1. amorphous InGaZnO4 (cooled at 270 K/ps), O atom (bonded to 1 In and 2 Ga; 2.53 Å from the defect) at an O vacancy holding one H (charge +1; as H on metal; the missing O was bonded to 1 In, 1 Ga and 1 Zn; nearest metals Ga at 2.0 Å, In at 2.1 Å, Zn at 2.7 Å, In at 3.1 Å and Ga at 3.4 Å): LAK on r2SCAN geometries (remark: such values missed their lab check; a learned potential made the glass; the sign means little, as η is near 1) C_Q(¹⁷O) -5.02 MHz
2. HfO₂/SiO₂ dielectric stack on the (001) surface of Si₀.₅Ge₀.₅ constrained in plane to the Si lattice constant, mean line of the regular Si atoms inside the amorphous SiO2 on the channel's upper face in a stack: r2SCAN ΔSCF on HSE06 geometries (remark: one small model of the interface; the alloy is an ordered stand-in; the frozen core made Si's shifts 12% too large in test molecules; includes this model's interface dipole) Si 2p core-level shift with respect to the mean binding energy in the Si₀.₅Ge₀.₅ interior 3.79 eV
3. amorphous HfO₂ with 6.7 OH per 100 Å² of surface, reaction O-[C5H13O2Si]* + HfCp2Me2 → O-Hf(C5H5)2Me* + [C5H13O2Si]Me* (HfCp2Me2 = bis(cyclopentadienyl)dimethylhafnium) at a full inhibitor layer of trimethoxy(propyl)silane (bound by Si(nPr)(OMe)3 + H* → SiC5H13O2* + CH4O; 2.5 per nm²), less one molecule per cell,, lateral cell area: 1.19 nm²: r2SCAN+rVV10 (remark: not checked against measurements; an unconfirmed saddle; one patch of a glass that a learned potential made) transition-state energy relative to the separated reactants 1.19 eV, Ea from the adsorbed state 2.23 eV
4. α-cristobalite SiO₂(101) surface with a single-silanol density of 4.9 nm⁻², reaction O-SiH(NMe2)2* + H2O → O-SiH(NMe2)(OH)* + HNMe2 (co-reactant's ligand exchange; following O-H* + SiH(NMe2)3 → O-SiH(NMe2)2* + HNMe2; the grafted Si is bonded to one O of the surface), 1.63 nm² slab cell: r2SCAN+rVV10 Bader charge of reacting Si (TS) 3.15 e, Bader charge of reacting N (TS) -1.42 e
5. adsorbed BHOH on Ru(0001): optB88-vdW//rev-vdW-DF2 (remark: the same calculation in rev-vdW-DF2 missed its lab check; a bond is so stretched that an adsorbate may be little more than its pieces) ΔEf (vs. BH₃(g), H₂O(g), H₂(g)) -3.02 eV
6. clean (110) facet of Mo, reaction Ru(tmm)(CO)3 → Ru(tmm)(CO)2* + CO* (Ru(tmm)(CO)3 = tricarbonyl(trimethylenemethane)ruthenium) at a full inhibitor layer of butanethiol (bound by BuSH → C4H9S* + ½ H2; 5.9 per nm²), 1.54 nm² slab cell, gas phase at 10 Pa: transition-state theory on optB88-vdW//r2SCAN+rVV10 (remark: not checked against measurements; from a constrained structure, not a true saddle; the final products' energy is unknown; the inhibitors move aside, over an unknown barrier; with estimated vibrations) log10(net TOF / s⁻¹) at 150 °C, without competing reactions -42.1, log10(net TOF / s⁻¹) at 250 °C, without competing reactions -34.6, log10(net TOF / s⁻¹) at 350 °C, without competing reactions -29.5
7. Pt (space group Fm-3m), 1/2⟨110⟩ edge dislocation, Burgers vector 1/2⟨110⟩, line along ⟨112⟩, glide plane (111), dipole array with cores 25 Å apart: PBEsol (remark: not checked against measurements) minimum relative change in atomic Voronoi volume at the dislocation core, relative to bulk -1.6 %, maximum change in atomic Voronoi volume relative to bulk at the dislocation core 8.3 %, width of the edge displacement-difference profile between 25% and 75% of full slip 7.9 angstrom
8. O_i in a-In-Zn-O (In:Zn = 2:1), at a site where it rests at charge 0 as a peroxide ion, with O bonded to Zn at 2.03 Å, In at 2.18 Å, Zn at 2.44 Å, and O bonded to Zn at 2.09 Å, In at 2.28 Å, In at 2.56 Å: r2SCAN (remark: a learned potential made the glass; not checked against measurements, and a related check on crystals missed; the RPA puts such levels lower in energy; one site in one model) transition level (0/2-) below Ec 0.28 eV
9. CCHCHO(a) → CCHCO(a) + H(a) on the Co(0001) facet: optB88-vdW//rev-vdW-DF2 (remark: not checked against measurements) ΔrE for separately adsorbed species 0.14 eV
10. silicon, Taᵢ center, charge +2, spin 3/2, about Td symmetry, nucleus: Ta with 10 Si at 2.49 to 2.79 Å, part of the defect and with the most spin: r2SCAN on HSE06 geometries (remark: transition-metal guests' couplings missed their lab check; sensitive to the k-mesh; the orbital term is left out, and may be large; the isotropic part lacks core polarization; in a test radical the isotropic part was over 25% off the all-electron value) axial component b of the ¹⁸¹Ta hyperfine tensor (A∥ = A_iso + 2b) 0.00 MHz
11. magnesia, K_Mg center, defect charge -1, conc. 1E20 cm-3, temp. 300 K, relaxation-time approx., w/o free-carrier scattering: HSE06 (partly with r2SCAN force constants) + T-matrix and Boltzmann transport (remark: the same calculation in r2SCAN missed its lab check on dopants that give free carriers; the defect's scattering is probably a little low) 50% accumulation frequency of the lattice thermal conductivity 5.5 THz, cutoff phonon mean free path for 50% accumulation of κ_lat 38 nm
12. amorphous InGaZn₄O₇ with an amorphous HfO₂ overlayer, O atom (bonded to 4 Hf at 2.05 to 2.63 Å; 1.7 Å into the amorphous HfO2 from the interface) in a stack: PBEsol ΔSCF on HSE06 geometries (remark: atoms' shifts narrowly missed their lab check; one small model of the interface; includes this model's interface dipole) core-level shift (CLS) of O 1s from its mean binding energy at interior sites of the amorphous InGaZn₄O₇ -0.11 eV, initial-state ΔBE(O 1s) vs. mean line in the a-InGaZn₄O₇ interior -0.51 eV, final-state screening component of the O 1s XPS shift from the mean line in the bulk-like region of the amorphous InGaZn₄O₇ 0.40 eV
13. free-standing (100) film of 4 cation layers cut from body-centred tetragonal (P42/mnm) GaN, pristine surface, indexed using lattice parameters 5.5, 5.5 and 3.2 Å: r2SCAN+rVV10 (remark: not checked against measurements) average surface M–N_3c bond length 1.85 angstrom, mean Bader charge of 3-coordinate nitrogen at the surface -1.57 e, average surface M–N_4c bond length 1.95 angstrom, mean Bader charge of 4-coordinate nitrogen at the surface -1.61 e